Relaxed structures from a DFT study of interstitial Au at the perfect screw dislocation in Si (Fd-3m)

They can include metastable forms and reference structures, such as a clean host or a free molecule. Learned potentials proposed many of the starting structures, and made any amorphous part.

The defect in the dipole's cell (AuSi576, charge -1), relaxed in r2SCAN:
577
Lattice="20.3435 -18.8596 1.9249 19.8426 18.8596 -1.9245 0 0 15.3992" pbc="T T T"
Si 28.891 9.813 -0.959
Si 13.285 8.969 -0.695
Si 26.659 9.067 -0.739
Si 13.279 6.613 -0.628
Si 15.507 9.772 -0.555
Si 24.413 13.012 -0.58
Si 17.765 5.876 -0.463
Si 24.44 5.924 -0.538
Si 19.983 6.684 -0.454
Si 19.976 9.04 -0.498
Si 22.197 9.845 -0.54
Si 15.508 12.129 -0.523
Si 22.191 12.204 -0.489
Si 17.725 12.934 -0.448
Si 17.792 3.522 -0.322
Si 17.704 15.289 -0.316
Si 19.914 16.106 -0.294
Si 13.569 -0.453 0.049
Si 15.734 0.363 -0.029
Si 39.054 0.387 0.005
Si 19.846 18.458 -0.047
Si 26.702 -0.385 0.083
Si 5.595 0.444 0.082
Si 24.648 -3.51 0.401
Si 13.503 -2.812 0.361
Si 5.482 2.788 0.36
Si 34.521 3.484 0.397
Si 32.299 2.683 0.537
Si 11.318 -3.701 0.645
Si 26.869 -2.71 0.56
Si 7.715 3.509 0.609
Si 11.305 -6.02 0.719
Si 28.777 0.497 0.673
Si 7.71 5.884 0.704
Si 29.148 -6.665 0.843
Si 30.007 6.66 0.844
Si 30.015 9.021 0.92
Si 9.054 -6.688 1.042
Si 9.925 6.652 1.05
Si 9.927 9.016 0.97
Si 27.763 5.958 1.146
Si 31.371 -5.918 1.19
Si 27.747 3.618 1.202
Si 12.165 9.754 1.191
Si 25.545 9.853 1.228
Si 31.369 -3.546 1.284
Si 14.412 5.841 1.342
Si 25.545 12.216 1.295
Si 6.764 -2.662 1.376
Si 12.204 2.678 1.351
Si 16.634 6.644 1.437
Si 23.323 6.707 1.398
Si 16.63 9 1.386
Si 23.319 9.065 1.367
Si 18.85 9.805 1.427
Si 14.389 12.908 1.393
Si 4.545 -3.485 1.497
Si 33.596 -2.802 1.533
Si 25.553 2.778 1.531
Si 14.426 3.485 1.491
Si 21.103 5.905 1.477
Si 18.843 12.16 1.47
Si 21.06 12.969 1.459
Si 10.285 -0.548 1.605
Si 18.914 2.735 1.636
Si 21.125 3.549 1.61
Si 21.032 15.323 1.601
Si 33.537 -0.461 1.873
Si 23.325 -0.387 1.934
Si 2.193 0.418 1.905
Si 12.405 0.354 1.884
Si 18.986 0.385 1.901
Si 25.487 0.425 1.882
Si 35.741 0.363 1.932
Si 16.78 -0.431 1.953
Si 6.675 -0.338 2.028
Si 19.152 -16.121 2.182
Si 21.363 -15.305 2.203
Si 21.278 -3.542 2.212
Si 16.831 -2.785 2.186
Si 21.344 -12.95 2.334
Si 19.087 -6.7 2.34
Si 14.619 -3.59 2.291
Si 23.489 -2.729 2.26
Si 35.657 2.708 2.269
Si 4.356 3.576 2.286
Si 16.879 -12.216 2.376
Si 23.563 -12.147 2.409
Si 16.873 -9.859 2.426
Si 23.565 -9.789 2.441
Si 19.095 -9.056 2.383
Si 14.629 -5.946 2.421
Si 21.305 -5.895 2.351
Si 14.656 -13.016 2.469
Si 25.791 -6.628 2.517
Si 10.154 -2.772 2.512
Si 12.408 -9.095 2.622
Si 25.785 -8.983 2.579
Si 12.413 -6.745 2.63
Si 28.039 -3.491 2.591
Si 31.148 3.495 2.57
Si 28.028 -5.86 2.709
Si 8.812 2.868 2.656
Si 31.143 5.855 2.702
Si 8.709 0.562 2.932
Si 28.891 9.828 2.895
Si 7.934 -5.866 3.032
Si 11.06 5.848 3.043
Si 32.518 -6.756 3.11
Si 28.73 0.582 3.074
Si 28.892 2.898 3.101
Si 26.659 6.711 3.125
Si 26.661 9.069 3.125
Si 7.946 -3.497 3.153
Si 30.251 -2.766 3.216
Si 11.06 3.482 3.184
Si 13.288 6.624 3.227
Si 13.286 8.982 3.159
Si 24.436 5.93 3.32
Si 15.51 9.775 3.295
Si 22.194 9.839 3.307
Si 15.508 12.131 3.327
Si 24.41 13.001 3.259
Si 34.721 -3.596 3.449
Si 24.441 3.575 3.448
Si 17.758 5.868 3.385
Si 19.977 6.676 3.393
Si 19.973 9.033 3.351
Si 22.189 12.197 3.358
Si 17.725 12.936 3.403
Si 3.397 -2.716 3.479
Si 15.564 2.699 3.475
Si 17.781 3.512 3.524
Si 17.703 15.291 3.537
Si 36.933 -2.787 3.552
Si 22.232 2.768 3.559
Si 19.912 16.108 3.561
Si 3.241 -0.377 3.819
Si 36.897 -0.435 3.802
Si 26.696 -0.347 3.801
Si 15.607 0.357 3.83
Si 22.263 0.419 3.832
Si 39.095 0.387 3.843
Si 19.846 18.458 3.833
Si 13.382 -0.459 3.932
Si 20.083 -0.405 3.859
Si 5.406 0.439 3.898
Si 32.499 0.368 3.878
Si 22.49 -16.092 4.102
Si 18.03 -15.342 4.141
Si 17.948 -3.57 4.128
Si 20.157 -2.756 4.106
Si 24.633 -3.495 4.248
Si 13.491 -2.803 4.21
Si 30.397 -0.569 4.196
Si 5.469 2.797 4.211
Si 18.005 -12.986 4.279
Si 24.685 -12.93 4.336
Si 20.225 -12.179 4.269
Si 20.218 -9.822 4.31
Si 15.752 -6.727 4.334
Si 22.435 -6.661 4.302
Si 17.97 -5.925 4.258
Si 34.519 3.492 4.255
Si 13.533 -12.239 4.438
Si 15.753 -9.083 4.366
Si 22.441 -9.019 4.352
Si 24.657 -5.856 4.399
Si 26.851 -2.678 4.378
Si 32.297 2.692 4.399
Si 26.909 -12.151 4.507
Si 13.534 -9.886 4.503
Si 26.911 -9.797 4.52
Si 11.258 -3.525 4.459
Si 7.655 3.683 4.495
Si 11.264 -5.901 4.554
Si 7.669 6.002 4.569
Si 29.152 -6.69 4.693
Si 30.011 6.664 4.691
Si 29.142 -9.048 4.766
Si 9.932 9.02 4.821
Si 30.016 9.024 4.766
Si 9.049 -6.669 4.899
Si 9.922 6.663 4.895
Si 31.405 -6.026 5.015
Si 27.781 5.934 5.026
Si 31.415 -3.704 5.08
Si 27.773 3.58 5.102
Si 12.167 9.756 5.058
Si 25.532 9.872 5.074
Si 25.532 12.226 5.147
Si 6.773 -2.693 5.197
Si 12.215 2.649 5.23
Si 14.411 5.83 5.195
Si 23.313 6.713 5.249
Si 16.63 8.996 5.235
Si 23.313 9.069 5.217
Si 14.39 12.905 5.246
Si 4.552 -3.501 5.335
Si 14.435 3.468 5.349
Si 21.096 5.908 5.328
Si 16.634 6.638 5.289
Si 18.852 9.804 5.277
Si 18.848 12.161 5.318
Si 21.067 12.972 5.308
Si 33.601 -2.815 5.376
Si 25.561 2.795 5.379
Si 21.043 15.329 5.448
Si 8.69 0.532 5.454
Si 18.904 2.737 5.486
Si 21.113 3.554 5.463
Si 33.663 -0.455 5.705
Si 6.569 -0.37 5.734
Si 18.964 0.386 5.737
Si 25.593 0.447 5.694
Si 16.776 -0.433 5.762
Si 23.396 -0.375 5.773
Si 2.205 0.417 5.807
Si 35.83 0.36 5.774
Si 12.303 0.324 5.88
Si 19.163 -16.123 6.029
Si 21.374 -15.312 6.05
Si 16.825 -2.784 6.029
Si 14.615 -3.593 6.137
Si 21.28 -3.534 6.065
Si 23.492 -2.718 6.114
Si 35.673 2.701 6.11
Si 4.355 3.575 6.142
Si 21.351 -12.957 6.183
Si 16.88 -12.21 6.228
Si 19.096 -9.051 6.235
Si 19.089 -6.695 6.194
Si 21.308 -5.889 6.203
Si 14.658 -13.012 6.326
Si 23.57 -12.155 6.259
Si 16.874 -9.854 6.278
Si 23.563 -9.799 6.29
Si 14.63 -5.947 6.263
Si 12.404 -9.084 6.446
Si 25.791 -9.02 6.422
Si 12.406 -6.728 6.434
Si 25.784 -6.659 6.358
Si 28.004 -3.516 6.404
Si 8.82 2.755 6.362
Si 31.125 3.488 6.429
Si 28.011 -5.88 6.546
Si 10.165 -2.882 6.506
Si 31.134 5.857 6.553
Si 30.386 -0.596 6.672
Si 28.889 9.823 6.744
Si 10.267 -0.576 6.782
Si 7.918 -5.861 6.89
Si 30.254 -2.906 6.925
Si 11.043 5.845 6.887
Si 32.52 -6.757 6.985
Si 7.916 -3.496 7.031
Si 28.893 2.805 7.01
Si 11.029 3.477 7.007
Si 26.639 6.751 6.955
Si 13.287 8.965 7.011
Si 26.65 9.094 6.964
Si 13.28 6.609 7.076
Si 15.508 9.768 7.145
Si 24.414 13.013 7.119
Si 17.766 5.876 7.239
Si 24.431 5.939 7.167
Si 19.984 6.684 7.249
Si 19.976 9.039 7.204
Si 22.197 9.846 7.16
Si 15.509 12.125 7.176
Si 22.192 12.204 7.212
Si 34.72 -3.6 7.295
Si 3.417 -2.717 7.321
Si 15.582 2.706 7.337
Si 24.442 3.585 7.297
Si 17.726 12.931 7.252
Si 36.929 -2.79 7.406
Si 22.233 2.772 7.405
Si 17.793 3.522 7.383
Si 17.706 15.286 7.384
Si 19.915 16.105 7.407
Si 32.406 0.316 7.588
Si 3.373 -0.375 7.683
Si 20.067 -0.402 7.699
Si 26.611 -0.386 7.69
Si 36.889 -0.441 7.676
Si 15.737 0.365 7.678
Si 22.265 0.42 7.657
Si 39.072 0.387 7.706
Si 19.847 18.457 7.66
Si 13.572 -0.451 7.753
Si 5.596 0.444 7.783
Si 28.714 0.571 7.797
Si 22.487 -16.09 7.964
Si 18.039 -15.338 7.986
Si 17.943 -3.564 7.977
Si 20.154 -2.753 7.956
Si 18.01 -12.984 8.126
Si 20.228 -12.179 8.115
Si 22.434 -6.665 8.15
Si 17.964 -5.92 8.109
Si 24.631 -3.511 8.093
Si 13.505 -2.81 8.062
Si 5.483 2.788 8.061
Si 34.519 3.471 8.088
Si 24.687 -12.93 8.196
Si 20.22 -9.824 8.157
Si 15.75 -9.079 8.217
Si 22.441 -9.021 8.199
Si 15.745 -6.723 8.186
Si 24.656 -5.869 8.242
Si 26.849 -2.706 8.226
Si 32.301 2.645 8.21
Si 13.523 -12.226 8.288
Si 13.522 -9.862 8.35
Si 11.32 -3.698 8.346
Si 7.716 3.509 8.309
Si 26.903 -12.133 8.406
Si 26.908 -9.784 8.396
Si 11.306 -6.016 8.42
Si 7.71 5.883 8.404
Si 29.147 -6.683 8.536
Si 30.016 6.676 8.545
Si 29.144 -9.044 8.617
Si 30.021 9.034 8.619
Si 9.054 -6.68 8.743
Si 9.927 9.015 8.671
Si 9.925 6.651 8.751
Si 31.38 -5.956 8.861
Si 31.384 -3.604 8.921
Si 27.75 3.702 8.912
Si 27.76 6.02 8.854
Si 12.163 9.759 8.895
Si 25.541 9.865 8.935
Si 14.411 5.844 9.047
Si 25.544 12.225 8.998
Si 6.764 -2.662 9.077
Si 12.204 2.679 9.053
Si 16.634 6.645 9.139
Si 23.321 6.714 9.106
Si 16.629 9.001 9.088
Si 23.317 9.071 9.07
Si 18.849 9.806 9.129
Si 14.387 12.906 9.09
Si 4.545 -3.484 9.197
Si 33.594 -2.817 9.22
Si 25.57 2.807 9.22
Si 14.426 3.487 9.195
Si 21.104 5.907 9.183
Si 18.842 12.161 9.171
Si 21.059 12.969 9.16
Si 10.285 -0.547 9.305
Si 18.919 2.737 9.343
Si 21.13 3.551 9.321
Si 21.031 15.322 9.302
Si 33.521 -0.47 9.507
Si 23.343 -0.375 9.628
Si 2.195 0.417 9.609
Si 12.405 0.355 9.586
Si 18.989 0.388 9.621
Si 35.731 0.354 9.603
Si 25.508 0.452 9.553
Si 16.782 -0.429 9.664
Si 6.675 -0.338 9.73
Si 19.156 -16.122 9.882
Si 21.366 -15.305 9.904
Si 21.283 -3.537 9.912
Si 16.834 -2.782 9.89
Si 21.344 -12.95 10.035
Si 19.09 -6.698 10.04
Si 14.621 -3.587 9.993
Si 23.494 -2.719 9.959
Si 35.653 2.698 9.962
Si 4.357 3.577 9.986
Si 16.878 -12.219 10.074
Si 23.563 -12.148 10.109
Si 16.873 -9.86 10.125
Si 23.562 -9.792 10.141
Si 19.096 -9.055 10.082
Si 14.632 -5.942 10.122
Si 21.309 -5.891 10.051
Si 14.654 -13.024 10.165
Si 25.785 -6.637 10.211
Si 10.155 -2.77 10.213
Si 28.791 0.581 10.246
Si 31.166 3.487 10.248
Si 12.413 -9.087 10.323
Si 25.782 -8.99 10.277
Si 12.417 -6.739 10.331
Si 28.014 -3.515 10.257
Si 28.02 -5.877 10.396
Si 8.811 2.869 10.356
Si 31.154 5.85 10.395
Si 8.709 0.563 10.633
Si 28.894 9.83 10.599
Si 7.935 -5.863 10.734
Si 28.921 2.866 10.734
Si 11.059 5.85 10.744
Si 32.513 -6.749 10.812
Si 30.248 -2.865 10.821
Si 26.661 6.729 10.84
Si 26.661 9.083 10.833
Si 7.947 -3.495 10.854
Si 11.059 3.484 10.885
Si 13.285 6.633 10.931
Si 13.281 8.995 10.866
Si 24.443 5.934 11.023
Si 15.508 9.779 10.997
Si 22.193 9.841 11.01
Si 15.503 12.134 11.028
Si 24.409 13.003 10.963
Si 34.717 -3.6 11.141
Si 17.758 5.869 11.087
Si 19.977 6.679 11.096
Si 19.972 9.035 11.052
Si 22.189 12.198 11.06
Si 17.721 12.939 11.104
Si 36.927 -2.788 11.247
Si 3.397 -2.717 11.18
Si 15.565 2.699 11.177
Si 17.782 3.514 11.228
Si 24.47 3.579 11.156
Si 17.695 15.295 11.237
Si 30.426 -0.607 11.34
Si 22.258 2.77 11.263
Si 19.906 16.108 11.26
Si 26.836 -0.326 11.401
Si 3.241 -0.377 11.523
Si 36.87 -0.435 11.495
Si 15.605 0.357 11.535
Si 22.317 0.421 11.55
Si 32.52 0.353 11.528
Si 39.077 0.384 11.543
Si 19.834 18.458 11.532
Si 13.38 -0.458 11.634
Si 20.12 -0.399 11.57
Si 5.405 0.44 11.6
Si 22.491 -16.092 11.803
Si 18.026 -15.345 11.839
Si 17.957 -3.567 11.829
Si 20.169 -2.751 11.809
Si 24.655 -3.48 11.941
Si 13.491 -2.802 11.911
Si 5.469 2.798 11.912
Si 34.513 3.482 11.948
Si 18.004 -12.988 11.978
Si 24.686 -12.929 12.037
Si 20.224 -12.178 11.969
Si 20.22 -9.82 12.01
Si 15.757 -6.724 12.034
Si 22.444 -6.653 12
Si 17.975 -5.922 11.959
Si 13.539 -12.239 12.135
Si 15.757 -9.081 12.066
Si 22.444 -9.014 12.051
Si 24.669 -5.846 12.095
Si 26.881 -2.656 12.057
Si 32.291 2.672 12.088
Si 26.91 -12.148 12.207
Si 13.539 -9.886 12.201
Si 26.912 -9.793 12.219
Si 11.259 -3.524 12.16
Si 7.655 3.686 12.196
Si 11.266 -5.899 12.255
Si 7.67 6.006 12.27
Si 29.148 -6.679 12.391
Si 30.026 6.652 12.391
Si 29.142 -9.039 12.465
Si 9.929 9.03 12.521
Si 30.021 9.015 12.463
Si 9.051 -6.667 12.6
Si 9.922 6.671 12.595
Si 31.396 -5.995 12.714
Si 27.804 5.903 12.712
Si 31.411 -3.662 12.769
Si 27.832 3.528 12.802
Si 12.158 9.783 12.761
Si 25.534 9.871 12.783
Si 6.773 -2.693 12.897
Si 12.213 2.649 12.929
Si 14.41 5.832 12.893
Si 16.629 9 12.935
Si 23.314 9.068 12.919
Si 25.532 12.225 12.851
Si 14.386 12.913 12.949
Si 4.552 -3.501 13.037
Si 14.433 3.47 13.048
Si 21.1 5.907 13.028
Si 16.632 6.641 12.988
Si 23.317 6.711 12.951
Si 18.851 9.807 12.977
Si 18.846 12.164 13.017
Si 21.065 12.973 13.008
Si 33.604 -2.818 13.072
Au 29.301 0.536 13.143
Si 25.605 2.793 13.08
Si 21.04 15.33 13.147
Si 8.689 0.533 13.154
Si 18.912 2.737 13.184
Si 21.123 3.552 13.161
Si 33.614 -0.471 13.405
Si 6.569 -0.369 13.434
Si 18.975 0.385 13.435
Si 25.769 0.453 13.393
Si 16.784 -0.434 13.46
Si 23.516 -0.365 13.473
Si 2.196 0.417 13.507
Si 35.791 0.356 13.468
Si 12.299 0.324 13.579
Si 19.157 -16.125 13.728
Si 21.37 -15.313 13.749
Si 16.827 -2.784 13.728
Si 14.617 -3.593 13.836
Si 21.302 -3.524 13.764
Si 23.524 -2.71 13.815
Si 35.661 2.699 13.811
Si 4.354 3.577 13.841
Si 21.35 -12.957 13.882
Si 16.878 -12.214 13.927
Si 19.098 -9.049 13.935
Si 19.096 -6.691 13.893
Si 21.318 -5.882 13.903
Si 14.656 -13.018 14.025
Si 23.57 -12.152 13.959
Si 16.876 -9.855 13.977
Si 23.566 -9.795 13.99
Si 14.631 -5.947 13.962
Si 12.407 -9.087 14.144
Si 25.794 -9.012 14.122
Si 12.408 -6.73 14.133
Si 25.79 -6.648 14.059
Si 28.004 -3.489 14.108
Si 8.82 2.756 14.062
Si 31.121 3.462 14.127
Si 28.015 -5.858 14.246
Si 10.163 -2.882 14.205
Si 31.134 5.836 14.262
Si 10.265 -0.576 14.483
Si 7.918 -5.862 14.591
Si 30.258 -2.896 14.636
Si 11.042 5.847 14.585
Si 26.655 6.717 14.646
Si 32.504 -6.72 14.696
Si 7.916 -3.497 14.731
Si 28.945 2.618 14.715
Si 11.028 3.479 14.706
Si 30.416 -0.61 14.919
Si 34.713 -3.595 15.002
Si 3.414 -2.716 15.021
Si 15.582 2.704 15.032
Si 24.456 3.571 14.994
Si 36.922 -2.784 15.107
Si 22.244 2.767 15.099
Si 22.307 0.415 15.338
Si 3.371 -0.374 15.38
Si 20.095 -0.402 15.385
Si 36.863 -0.434 15.376
Si 32.482 0.36 15.355
Si 22.485 -16.089 15.663
Si 18.031 -15.342 15.686
Si 17.947 -3.563 15.674
Si 20.161 -2.753 15.651
Si 18.007 -12.987 15.826
Si 20.226 -12.18 15.814
Si 17.966 -5.92 15.807
Si 24.688 -12.927 15.896
Si 20.22 -9.824 15.857
Si 15.748 -9.083 15.917
Si 22.442 -9.02 15.899
Si 15.745 -6.725 15.884
Si 22.438 -6.664 15.851
Si 24.66 -5.867 15.946
Si 13.521 -12.235 15.987
Si 13.52 -9.869 16.048
Si 26.904 -12.128 16.105
Si 26.91 -9.776 16.097
Si 29.145 -9.03 16.318
